Computed values

crystal; symmetry; functional; result
Mg2In3Sn2; P-1; r2SCAN; "indium 5s occupation number per atom 1.4; DOS-weighted average of E − EF over occupied In 5s states -4.86 eV; indium 5p occupation number per atom 2.1; DOS-weighted average of E − EF over occupied In 5p states -3.60 eV; tin 5s occupation number per atom 1.6; DOS-weighted average of E − EF over occupied Sn 5s states -6.74 eV"
stillwellite-type BGeO5Pr; P3_1; r2SCAN; "boron 2p occupation number per atom 1.0; boron 2p band centre (filled states only, valence band top at zero) -5.58 eV; oxygen 2p occupation number per atom 4.9; oxygen 2p band centre (filled states only, valence band top at zero) -2.62 eV"
Ba2NiCuSb2; P-6m2; r2SCAN+rVV10; "barium 5p occupation number per atom 6.0; DOS-weighted average of E − EF over occupied Ba 5p states -13.53 eV; nickel 3d occupation number per atom 9.0; DOS-weighted average of E − EF over occupied Ni 3d states -1.05 eV; copper 3d occupation number per atom 9.8; DOS-weighted average of E − EF over occupied Cu 3d states -2.84 eV"
Mn-Ru compound MnRu2; C2/m; r2SCAN; "manganese 3d occupation number per atom 5.6; DOS-weighted average of E − EF over occupied Mn 3d states -2.96 eV; ruthenium 4d occupation number per atom 7.3; DOS-weighted average of E − EF over occupied Ru 4d states -3.01 eV"